At the HSE06 on r2SCAN geometries level, a Zn atom (bonded to 4 O; 3.90 Å from the defect) at an O vacancy (charge +2; the missing O was bonded to 1 In and 3 Zn; nearest metals Zn at 2.0 Å, Zn at 2.2 Å, In at 2.4 Å, Zn at 2.7 Å and Zn at 3.3 Å) in amorphous ternary oxide containing indium and zinc in a mole ratio of 1 to 2 (remark: such values missed their lab check; a learned potential made the glass; includes a lasting rearrangement of the glass) shows a ⁶⁷Zn quadrupole coupling C_Q (eQV_zz/h) of -29.0 MHz.
According to DFT (r2SCAN), a Zn atom (bonded to 3 O; to 4 O without the defect; 2.52 Å from the defect) at an O vacancy holding one H (charge +1; as H on metal; the missing O was bonded to 1 In and 3 Zn; nearest metals Zn at 1.9 Å, Zn at 1.9 Å, Zn at 2.5 Å, In at 2.7 Å and In at 3.3 Å) in amorphous In-Zn oxide (In:Zn = 1:3) (remark: such values missed their lab check; a learned potential made the glass; the structure isn't a minimum in HSE06) has a ⁶⁷Zn quadrupole coupling C_Q (eQV_zz/h) of 51.8 MHz and an asymmetry ηQ of the quadrupole coupling tensor of 0.38.
At the HSE06 on r2SCAN geometries level, a Zn atom (bonded to 4 O; 3.11 Å from the defect) at an O vacancy holding one H (charge -1; as H on metal; the missing O was bonded to 3 In and 1 Ga; nearest metals Ga at 2.3 Å, In at 2.3 Å, In at 2.4 Å, In at 2.5 Å and Zn at 3.1 Å) in amorphous InGaZnO_x (In/Ga/Zn molar ratio 1/2/1) (remark: such values missed their lab check; a learned potential made the glass; it may ionize in a larger cell; metals trap two of the electrons, and in HSE06 such forms are almost never as stable as charge +1; includes a lasting rearrangement of the glass) shows a ⁶⁷Zn quadrupole coupling C_Q (eQV_zz/h) of 20.4 MHz.
At the LAK on r2SCAN geometries level, a Zn atom (bonded to 4 O; 3.90 Å from the defect) at an O vacancy holding two H (charge 0; as two H on metals; the missing O was bonded to 2 In and 2 Zn; nearest metals Zn at 2.1 Å, In at 2.2 Å, Zn at 2.6 Å, In at 3.2 Å and Ga at 3.4 Å) in InGaZnO4 (amorphous, low density, 5.24 g/cm³) (remark: such values missed their lab check; a learned potential made the glass; includes a lasting rearrangement of the glass) shows a ⁶⁷Zn quadrupole coupling C_Q (eQV_zz/h) of -33.3 MHz.
According to r2SCAN with semicore states, a Zn atom (bonded to 4 O at 1.87 to 2.20 Å) in amorphous In-Ga-Zn oxide (In:Ga:Zn = 10:1:1) (defect-free, quenched sample 1) (remark: such values missed their lab check; a learned potential made the glass) has a ⁶⁷Zn quadrupole coupling C_Q (eQV_zz/h) of 48.2 MHz.
At the HSE06 on r2SCAN geometries level, a Zn atom (bonded to 4 O; 3.72 Å from the defect) at an O vacancy holding one H (charge +1; as H on metal; the missing O was bonded to 4 Zn; nearest metals Zn at 1.9 Å, Zn at 2.0 Å, Zn at 2.0 Å, Zn at 2.8 Å and Zn at 3.1 Å) in amorphous ternary oxide containing indium and zinc in a mole ratio of 1 to 5 (remark: such values missed their lab check; a learned potential made the glass) shows a ⁶⁷Zn quadrupole coupling C_Q (eQV_zz/h) of 34.7 MHz.
According to HSE06 on r2SCAN geometries, a Zn atom (bonded to 4 O; 2.60 Å from the defect) at interstitial H (charge -1; as H on metal; nearest metals Zn at 1.6 Å, Zn at 1.8 Å, Zn at 2.6 Å, Ga at 2.9 Å and Zn at 3.2 Å) in amorphous Ga-Zn oxide (Ga:Zn = 1:5) (remark: such values missed their lab check; a learned potential made the glass; usually not the lowest form at this charge) has a ⁶⁷Zn quadrupole coupling C_Q (eQV_zz/h) of 24.2 MHz.
According to LAK on r2SCAN geometries, a Zn atom (bonded to 4 O; 3.24 Å from the defect) at an O vacancy (charge +2; the missing O was bonded to 2 In and 2 Zn; nearest metals Zn at 2.3 Å, In at 2.5 Å, In at 2.7 Å, Zn at 3.1 Å and Zn at 3.2 Å) in amorphous In-Zn oxide (In:Zn = 1:1) (remark: such values missed their lab check; a learned potential made the glass) has a ⁶⁷Zn quadrupole coupling C_Q (eQV_zz/h) of 30.6 MHz.